Simulation summary

formula & case & method & remark & result \\
\hline
bond-breaking step RuO₃* → RuO₂* + oxygen adatom on ruthenium (0001) with a preadsorbed CO density of 7.9 nm⁻² & surface cell area 1.02 nm² & RPBE//rev-vdW-DF2 & the top lies below the separated reactants or products & activation barrier from the adsorbed reactant -0.24 eV; reverse activation barrier from the separately adsorbed products 0.29 eV; energy of the transition state less that on the clean surface, both relative to the gas 1.43 eV \\
reaction Al(N(CH3)2)(CH3)* → Al(N(CH3)2)* + CH3* on Mo(110) & - & r²SCAN+rVV10//rev-vdW-DF2 & the same calculation in rev-vdW-DF2 missed its lab check & activation barrier from the adsorbed reactant 0.55 eV \\